Calculated properties

- (110)-oriented SmRh3C surface [Pm-3m, #221], outermost layer SmRhC, subsurface 2 Rh and, on the other side, outermost layer 2 Rh, subsurface SmRhC: r2SCAN average surface energy of the two slab faces 2.13 J/m², isotropic part of the mean tensile surface stress 2.7 N/m
- Ca3Ni4In4 [I-43m], (211) surface, ending in Ca (out of CaNiIn) over In and, on the other side, ending in NiIn (out of CaNiIn) over 2 Ni: r2SCAN average surface energy of the two slab faces 1.05 J/m², isotropic part of the mean tensile surface stress 1.1 N/m
- (210)-oriented Ba4TiAs4 surface [P-43n, #218], outermost layer BaAs (out of Ba5As), subsurface Ba4As (out of Ba5As), BaAs, BaAs5, Ti, Ba5As (out of Ba5As2) and Ba2As5 and, on the other side, outermost layer As (out of Ba5As2), subsurface Ba, As, Ba (out of Ba5As), Ti, 4 Ba (out of Ba5As) and As: r2SCAN+rVV10 average surface energy of the two slab faces 0.80 J/m², energy of occupied surface states above the valence band maximum 0.46 eV, unoccupied surface-state depth (E_c − E_ss) 0.70 eV, isotropic part of the mean tensile surface stress 0.3 N/m
- (100)-oriented BaLa5Te8 surface [I-4, #82], outermost layer half a layer of Te, subsurface La and, on the other side, outermost layer half a layer of Te, subsurface BaLa: r2SCAN+rVV10 average surface energy of the two slab faces 0.66 J/m², isotropic part of the mean tensile surface stress 0.5 N/m
- (10-11)-oriented TiNbC2 surface [R-3m, #166], outermost layer C, subsurface Nb and, on the other side, outermost layer Ti, subsurface C: r2SCAN average surface energy of the two slab faces 3.39 J/m², isotropic part of the mean tensile surface stress 0.5 N/m
- (11-20)-oriented ScMnSi surface [P-62m, #189], outermost layer 2 Mn, subsurface 3 Si and, on the other side, outermost layer Mn, subsurface 2 Sc: r2SCAN average surface energy of the two slab faces 1.71 J/m², isotropic part of the mean tensile surface stress 0.3 N/m
- (001)-oriented CaYAgZn surface [P4mm, #99], outermost layer half a layer of Ca, subsurface Zn and, on the other side, outermost layer half a layer of Ca, subsurface Ag: r2SCAN average surface energy of the two slab faces 1.07 J/m², isotropic part of the mean tensile surface stress 0.5 N/m
- (100)-oriented Y2CdGe2 surface [P4/mbm, #127], outermost layer Cd, subsurface Ge and, on the other side, outermost layer Ge, subsurface Y: r2SCAN average surface energy of the two slab faces 1.14 J/m², isotropic part of the mean tensile surface stress 0.7 N/m
- (001)-oriented Fe3CoAl4 surface [P4/mmm, #123], outermost layer Fe, subsurface Al and Co and, on the other side, outermost layer Al, subsurface Fe, Al, Fe, Al and Co: r2SCAN average surface energy of the two slab faces 2.67 J/m², isotropic part of the mean tensile surface stress 1.8 N/m
- (001)-oriented NiPt5 surface [P4/mmm, #123], outermost layer Pt, subsurface Pt, Pt, Pt and Ni and, on the other side, outermost layer Pt, subsurface Ni: r2SCAN average surface energy of the two slab faces 1.93 J/m², isotropic part of the mean tensile surface stress 3.1 N/m
- (0001)-oriented MnP2S6 surface [R3, #146], outermost layer 3 S, subsurface P: r2SCAN+rVV10 average surface energy of the two slab faces 0.14 J/m², E_cleav 17.9 meV/Å^2, isotropic part of the mean tensile surface stress 0.0 N/m
- (100)-oriented Ni7Pt surface [Fm-3m, #225], outermost layer 4 Ni, subsurface Ni3Pt and, on the other side, outermost layer Ni3Pt, subsurface 4 Ni: r2SCAN average surface energy of the two slab faces 2.43 J/m², isotropic part of the mean tensile surface stress 2.0 N/m
- (103)-oriented BaFeNiAs2 surface [I-4m2, #119], outermost layer Fe, subsurface As and, on the other side, outermost layer Ni, subsurface As: r2SCAN average surface energy of the two slab faces 0.69 J/m², isotropic part of the mean tensile surface stress 0.3 N/m
- (100)-oriented Ta3Si2 surface [P4/mbm, #127], outermost layer Ta, subsurface Si and, on the other side, outermost layer Si, subsurface Ta: r2SCAN average surface energy of the two slab faces 2.53 J/m², isotropic part of the mean tensile surface stress 2.9 N/m
- (001)-oriented EuPtAs surface [I4_1md, #109], outermost layer Pt, subsurface Eu and, on the other side, outermost layer As, subsurface Eu: r2SCAN average surface energy of the two slab faces 1.43 J/m², isotropic part of the mean tensile surface stress 0.7 N/m
- (100)-oriented CaLa2Ag3 surface [P4/mmm, #123], outermost layer CaLa2, subsurface 3 Ag and, on the other side, outermost layer 3 Ag, subsurface CaLa2: r2SCAN average surface energy of the two slab faces 0.95 J/m², isotropic part of the mean tensile surface stress 0.5 N/m
- Ba3SiO [Pnma], (010) surface, ending in half a plane of Ba over O and, on the other side, ending in half a plane of Ba over BaSi: r2SCAN+rVV10 average surface energy of the two slab faces 0.82 J/m², isotropic part of the mean tensile surface stress 0.3 N/m
- (110)-oriented La5Si2BO13 surface [Pm, #6], outermost layer La, subsurface 3 O: r2SCAN average surface energy of the two slab faces 1.23 J/m², isotropic part of the mean tensile surface stress -0.8 N/m
- MgZn7O8 [Cm], (010) surface, ending in MgZn3O4 over Zn4O4 and, on the other side, ending in Zn4O4 over MgZn3O4: r2SCAN average surface energy of the two slab faces 1.21 J/m², isotropic part of the mean tensile surface stress -0.6 N/m
- (100)-oriented V6CrMn surface [Amm2, #38], outermost layer V3Mn, subsurface V3Cr and, on the other side, outermost layer V3Cr, subsurface V3Mn: r2SCAN average surface energy of the two slab faces 2.59 J/m², isotropic part of the mean tensile surface stress 0.3 N/m
- CrRhSnO6 [P42nm], (001) surface, ending in half a plane of CrO2 over SnO2 and, on the other side, ending in half a plane of CrO2 over RhO2: r2SCAN average surface energy of the two slab faces 2.00 J/m², isotropic part of the mean tensile surface stress 0.3 N/m
- (110)-oriented melilite-type Ca2BeSi2O7 surface, outermost layer Ca, subsurface 2 O and, on the other side, outermost layer SiO, subsurface 2 O: r2SCAN average surface energy of the two slab faces 1.28 J/m², energy of occupied surface states above the valence band maximum 0.41 eV, unoccupied surface-state depth (E_c − E_ss) 0.91 eV, isotropic part of the mean tensile surface stress -0.4 N/m
- La9AlSn2 [P4/mmm], (001) surface, ending in 2 La over LaAl and, on the other side, ending in LaSn over 2 La and LaSn: r2SCAN average surface energy of the two slab faces 0.77 J/m², isotropic part of the mean tensile surface stress 1.4 N/m
- (001)-oriented KEuCu2Te4 surface [P4mm, #99], outermost layer 2 Te, subsurface Eu and, on the other side, outermost layer K, subsurface Te: r2SCAN+rVV10 average surface energy of the two slab faces 0.47 J/m², isotropic part of the mean tensile surface stress 0.1 N/m